Calculated properties

compound; space group; system; theory; remark; surface energy [J/m²]
zirconium tantalum carbide Zr4TaC4; I4/m, no. 87; (100)-oriented surface, d_slab = 14.5 Å; HSE06; doubtful: it includes the strain energy of another functional's geometry; 2.43
intermetallic Pt4Cu3Al; C2/m, no. 12; (100)-oriented surface, d_slab = 3.9 Å; HSE06; doubtful: it includes the strain energy of another functional's geometry; 1.84
calcium zinc oxysulfide; P63mc, no. 186; (11-20)-oriented surface, d_slab = 5.6 Å; r2SCAN+D3(BJ)-ATM; doubtful: it includes the strain energy of another functional's geometry; 0.98
intermetallic MoCuAl4; P4/mmm, no. 123; (101)-oriented surface, d_slab = 6.7 Å; vdW-DF3-opt1; doubtful: it includes the strain energy of another functional's geometry; 1.14